First-principles data

reaction MoO2(acac)2* + O* → MoO2(CH3C(O)CHC(CH2)O)(acac)* + OH* on Mo(111), acac: acetylacetonate by rev-vdW-DF2 (remark: this method missed its lab check) => activation energy relative to the separately adsorbed reactants 0.72 eV
the reaction RuO3(OH)* + H* → RuO3* + H2O* on Ru(10-11) by RPBE//rev-vdW-DF2 (remark: a bond is so stretched that an adsorbate may be little more than its pieces; the saddle is only one stage's, and another may be higher; the barrier may be far too high, as the path may not begin at the reactant's lowest pose; the path may not begin at the reactant's pose; DFT didn't follow the whole path) => activation energy relative to the separately adsorbed reactants 1.19 eV